In-Ga-O in the amorphous phase (In:Ga at. ratio 1:5), O atom (bonded to 1 In and 2 Ga; 3.09 Å from the defect) at an O vacancy (charge 0; the missing O was bonded to 4 Ga; nearest metals Ga at 1.9 Å, Ga at 1.9 Å, Ga at 2.4 Å, Ga at 2.8 Å and Ga at 3.1 Å)
functional: r²SCAN
remark: such values missed their lab check; a learned potential made the glass; includes a lasting rearrangement of the glass
C_Q(¹⁷O): 5.07 MHz
EFG tensor asymmetry: 0.62

a-In–Ga–Zn–O with cation ratio In:Ga:Zn = 3:2:1, O atom (bonded to 2 In and 1 Ga at 1.89 to 2.10 Å), defect-free, melt-quenched sample 7
functional: r2SCAN with semicore states
remark: such values missed their lab check; a learned potential made the glass
C_Q(¹⁷O): 3.63 MHz

Ga-Zn-O in the amorphous phase (Ga:Zn at. ratio 1:1), O atom (bonded to 2 Ga and 1 Zn at 1.80 to 2.05 Å), defect-free, melt-quenched sample 6
functional: LAK on r2SCAN geometries
remark: such values missed their lab check; a learned potential made the glass
C_Q(¹⁷O): 4.66 MHz

amorphous In-Ga-Zn oxide (In:Ga:Zn = 3:1:2), O atom (bonded to 3 In and 1 Zn; 2.76 Å from the defect) at an O vacancy holding one H (charge -1; as H on metal; the missing O was bonded to 1 In, 1 Ga and 2 Zn; nearest metals Ga at 2.0 Å, Zn at 2.1 Å, Zn at 2.1 Å, In at 2.5 Å and Ga at 3.3 Å)
functional: LAK on r2SCAN geometries
remark: such values missed their lab check; a learned potential made the glass; it may ionize in a larger cell; metals trap two of the electrons, and in HSE06 such forms are almost never as stable as charge +1
C_Q(¹⁷O): -2.15 MHz

a-In–Ga–Zn–O with cation ratio In:Ga:Zn = 1:1:2, O atom (bonded to 4 Zn at 1.90 to 2.02 Å), defect-free, melt-quenched sample 8
functional: LAK on r2SCAN geometries
remark: such values missed their lab check; a learned potential made the glass
C_Q(¹⁷O): 3.07 MHz

a-In–Ga–Zn–O with cation ratio In:Ga:Zn = 2:1:3, O atom (bonded to 2 In and 2 Zn at 1.98 to 2.21 Å), defect-free, melt-quenched sample 6
functional: LAK on r2SCAN geometries
remark: such values missed their lab check; a learned potential made the glass
C_Q(¹⁷O): 1.16 MHz

a-In–Ga–Zn–O with cation ratio In:Ga:Zn = 1:4:1, O atom (bonded to 1 In, 2 Ga and 1 Zn; to 1 In, 1 Ga and 1 Zn without the defect; 3.13 Å from the defect) at an O vacancy (charge 0; the missing O was bonded to 3 Ga; nearest metals Ga at 1.5 Å, Ga at 1.6 Å, Ga at 2.6 Å, Ga at 3.5 Å and Zn at 3.5 Å)
functional: r²SCAN
remark: such values missed their lab check; a learned potential made the glass
C_Q(¹⁷O): 2.52 MHz
EFG tensor asymmetry: 0.88

In-Ga-O in the amorphous phase (In:Ga at. ratio 1:2), O atom (bonded to 2 Ga; 3.40 Å from the defect) at an O vacancy holding one H (charge -1; as H on metal; the missing O was bonded to 3 Ga; nearest metals Ga at 1.9 Å, Ga at 2.2 Å, Ga at 2.5 Å, Ga at 2.5 Å and Ga at 2.9 Å)
functional: r²SCAN
remark: such values missed their lab check; a learned potential made the glass; metals trap two of the electrons, and in HSE06 such forms are almost never as stable as charge +1; includes a lasting rearrangement of the glass
C_Q(¹⁷O): -6.37 MHz
EFG tensor asymmetry: 0.12

In-Ga-O in the amorphous phase (In:Ga at. ratio 2:1), O atom (bonded to 2 In and 1 Ga at 1.86 to 2.28 Å), defect-free, melt-quenched sample 5
functional: r2SCAN with semicore states
remark: such values missed their lab check; a learned potential made the glass
C_Q(¹⁷O): 4.62 MHz

In-Zn-O in the amorphous phase (In:Zn at. ratio 5:1), O atom (bonded to 3 In; to 4 In without the defect; 3.80 Å from the defect) at an O vacancy holding two H (charge +2; as one H on metal and a hydroxyl; the missing O was bonded to 3 In; nearest metals In at 2.0 Å, In at 2.3 Å, In at 2.7 Å, Zn at 2.8 Å and In at 3.5 Å)
functional: LAK on r2SCAN geometries
remark: such values missed their lab check; a learned potential made the glass
C_Q(¹⁷O): 2.29 MHz

a-In–Ga–Zn–O with cation ratio In:Ga:Zn = 4:1:1, O atom (bonded to 1 In, 1 Ga and 2 Zn; 3.20 Å from the defect) at an O vacancy holding one H (charge -1; as H on metal; the missing O was bonded to 2 In, 1 Ga and 1 Zn; nearest metals Zn at 2.0 Å, In at 2.2 Å, In at 2.3 Å, Ga at 2.5 Å and Ga at 3.3 Å)
functional: HSE06 on r2SCAN geometries
remark: such values missed their lab check; a learned potential made the glass; it may ionize in a larger cell; metals trap two of the electrons, and in HSE06 such forms are almost never as stable as charge +1; the sign means little, as η is near 1
C_Q(¹⁷O): 2.42 MHz

In-Zn-O in the amorphous phase (In:Zn at. ratio 1:2), O atom (bonded to 1 In and 3 Zn; 3.83 Å from the defect) at an O vacancy holding one H (charge +1; as H on metal; the missing O was bonded to 4 Zn; nearest metals Zn at 1.8 Å, Zn at 1.8 Å, Zn at 2.0 Å, Zn at 2.4 Å and Zn at 3.1 Å)
functional: LAK on r2SCAN geometries
remark: such values missed their lab check; a learned potential made the glass
C_Q(¹⁷O): -1.62 MHz

Ga-Zn-O in the amorphous phase (Ga:Zn at. ratio 5:1), O atom (bonded to 3 Ga; 3.74 Å from the defect) at an O vacancy (charge +2; the missing O was bonded to 3 Ga; nearest metals Ga at 1.9 Å, Ga at 2.2 Å, Ga at 2.3 Å, Ga at 3.0 Å and Ga at 3.5 Å)
functional: LAK on r2SCAN geometries
remark: such values missed their lab check; a learned potential made the glass
C_Q(¹⁷O): 3.37 MHz

reduced-density amorphous InGaZnO₄ (ρ = 5.24 g cm⁻³), O atom (bonded to 2 In and 1 Ga; 3.97 Å from the defect) at an O vacancy holding two H (charge 0; as two H on metals; the missing O was bonded to 1 In, 1 Ga and 1 Zn; nearest metals Ga at 1.7 Å, Zn at 2.0 Å, In at 2.6 Å, Zn at 3.0 Å and In at 3.6 Å)
functional: r²SCAN
remark: such values missed their lab check; a learned potential made the glass; includes a lasting rearrangement of the glass
C_Q(¹⁷O): 6.02 MHz
EFG tensor asymmetry: 0.82

In-Ga-O in the amorphous phase (In:Ga at. ratio 1:1), O atom (bonded to 1 In and 2 Ga; 3.43 Å from the defect) at interstitial H (charge -1; as a hydroxyl; nearest metals Ga at 2.6 Å, In at 2.6 Å, In at 2.6 Å, Ga at 3.1 Å and In at 3.2 Å)
functional: r²SCAN
remark: such values missed their lab check; a learned potential made the glass; it may ionize in a larger cell; metals trap two of the electrons, and in HSE06 such forms are almost never as stable as charge +1; includes a lasting rearrangement of the glass
C_Q(¹⁷O): 5.60 MHz
EFG tensor asymmetry: 0.49

amorphous Ga-Zn oxide (Ga:Zn = 1:5), O atom (bonded to 1 Ga and 3 Zn; 2.64 Å from the defect) at an O vacancy (charge +2; the missing O was bonded to 4 Zn; nearest metals Zn at 2.1 Å, Zn at 2.4 Å, Zn at 2.5 Å, Zn at 2.5 Å and Zn at 3.0 Å)
functional: r²SCAN
remark: such values missed their lab check; a learned potential made the glass
C_Q(¹⁷O): -0.66 MHz
EFG tensor asymmetry: 0.75

a-In–Ga–Zn–O with cation ratio In:Ga:Zn = 2:3:1, O atom (bonded to 1 In, 1 Ga and 1 Zn at 1.81 to 2.08 Å), defect-free, melt-quenched sample 7
functional: LAK on r2SCAN geometries
remark: such values missed their lab check; a learned potential made the glass
C_Q(¹⁷O): -4.99 MHz

amorphous-phase Ga₂O₃, O atom (bonded to 3 Ga at 1.83 to 1.91 Å) (the 5th highest in coupling of 5 such), defect-free, melt-quenched sample 5
functional: r2SCAN with semicore states
remark: such values missed their lab check; a learned potential made the glass
C_Q(¹⁷O): 5.65 MHz

amorphous In-Ga-Zn oxide (In:Ga:Zn = 1:2:1), O atom (bonded to 1 Ga and 3 Zn at 1.85 to 2.21 Å), defect-free, quenched sample 8
functional: LAK on r2SCAN geometries
remark: such values missed their lab check; a learned potential made the glass
C_Q(¹⁷O): -2.76 MHz

amorphous In-Zn oxide (In:Zn = 1:5), O atom (bonded to 1 In and 3 Zn; 3.61 Å from the defect) at an O vacancy with one H 2.3 Å away (charge -1; as H on metal; the missing O was bonded to 1 In and 4 Zn; the metals nearest to the vacant site are Zn at 1.5 Å, Zn at 1.7 Å, Zn at 2.0 Å, Zn at 2.4 Å and In at 2.4 Å)
functional: LAK on r2SCAN geometries
remark: such values missed their lab check; a learned potential made the glass; it may ionize in a larger cell; metals trap two of the electrons, and in HSE06 such forms are almost never as stable as charge +1
C_Q(¹⁷O): 2.60 MHz

a-In–Ga–Zn–O with cation ratio In:Ga:Zn = 3:1:1, O atom (of a hydroxyl; neighbours In at 2.10 Å (which has 6 O), In at 2.11 Å (5 O), In at 2.25 Å (6 O); H at 0.991 Å; 0.99 Å from the defect) at interstitial H (charge +1; as a hydroxyl; nearest metals In at 2.3 Å, In at 2.6 Å, In at 2.7 Å, In at 2.9 Å and In at 3.3 Å)
functional: r²SCAN
remark: such values missed their lab check; a learned potential made the glass; includes a lasting rearrangement of the glass
C_Q(¹⁷O): -4.79 MHz
EFG tensor asymmetry: 0.34

In-Ga-O in the amorphous phase (In:Ga at. ratio 3:1), O atom (bonded to 3 In and 1 Ga; 2.90 Å from the defect) at interstitial H (charge -1; as H on metal; nearest metals In at 1.8 Å, In at 2.0 Å, Ga at 2.9 Å, In at 3.1 Å and In at 3.3 Å)
functional: LAK on r2SCAN geometries
remark: such values missed their lab check; a learned potential made the glass; usually not the lowest form at this charge
C_Q(¹⁷O): 1.94 MHz

Ga-Zn-O in the amorphous phase (Ga:Zn at. ratio 1:2), O atom (bonded to 3 Zn at 1.84 to 1.87 Å), defect-free, melt-quenched sample 3
functional: r2SCAN with semicore states
remark: such values missed their lab check; a learned potential made the glass
C_Q(¹⁷O): 4.89 MHz

Ga-Zn-O in the amorphous phase (Ga:Zn at. ratio 2:1), O atom (bonded to 3 Ga at 1.86 to 1.90 Å) (the higher in coupling of 2 such), defect-free, melt-quenched sample 6
functional: r2SCAN with semicore states
remark: such values missed their lab check; a learned potential made the glass
C_Q(¹⁷O): 6.30 MHz